First-principles data

[PBEsol+D3(BJ)] orthorhombic NaAgS (sodium silver sulfide) (space group Cmme) (remark: doubtful: it includes the strain energy of another functional's geometry): formation energy = -0.60 eV atom⁻¹
[PBEsol+SOC] orthorhombic UAs2 (uranium arsenide) (space group Pnma): magnetic moment per atom = 0.53 μ_B/atom